Simulation summary

an adatom of P on free-standing monolayer 2H-MoTe2 by r2SCAN+rVV10 (remark: not checked against measurements) -> binding energy of the free neutral atom to the sheet (positive if bound) 0.69 eV
interstitial S inside the layer in free-standing monolayer 1T-ZrS2 by r2SCAN+rVV10 (remark: the same atoms are lower as another defect; depends on the cell's size; not checked against measurements) -> binding energy of the free neutral atom to the sheet (positive if bound) -0.18 eV
an adatom of Li on free-standing monolayer InSe by r2SCAN+rVV10 (remark: depends on the cell's size; not checked against measurements) -> binding energy of the free neutral atom to the sheet (positive if bound) 1.82 eV
Pd adatom defect in free-standing monolayer MoSe₂ (2H phase) by HSE06 (remark: not checked against measurements) -> binding energy of the free neutral atom to the sheet (positive if bound) 1.53 eV
S adatom defect in free-standing monolayer MoS₂ (2H phase) by r2SCAN+rVV10 (remark: not checked against measurements) -> binding energy of the free neutral atom to the sheet (positive if bound) 2.03 eV
Sc adatom defect in free-standing monolayer WS₂ (2H phase) by HSE06 (remark: not checked against measurements) -> binding energy of the free neutral atom to the sheet (positive if bound) 1.02 eV
lone S adatom on free-standing phosphorene-like (puckered) monolayer SnS by HSE06 (remark: not checked against measurements) -> binding energy of the free neutral atom to the sheet (positive if bound) 2.55 eV
O interstitial impurity inside a free-standing trigonal-prismatic (2H) WSe₂ monolayer by HSE06 (remark: not checked against measurements) -> binding energy of the free neutral atom to the sheet (positive if bound) 2.57 eV